r2SCAN+rVV10 predicts that the scandium iron phosphide ScFe2P in Fm-3m, #225 has an energy of formation of -0.24 eV per atom.
r2SCAN gives the Zr-Ta-Tc-Os compound ZrTa2Tc2Os in P4mm, #99 a net moment of 0.00 μB per atom.
r2SCAN+rVV10 predicts that SrTeI in P21/c, #14 has a hole mass in the heaviest direction of 4.24 mₑ, a holes' distance to the next band at their edge of 0.00 eV, an electrons' least distance to the next band, among the states near their edge of 0.00 eV, a holes' least distance to the next band, among the states near their edge of 0.00 eV and a mean mass of the heavier carrier of 0.51 mₑ.
r2SCAN predicts that KBF4 in F-43m, #216 has an electronic permittivity of 1.73.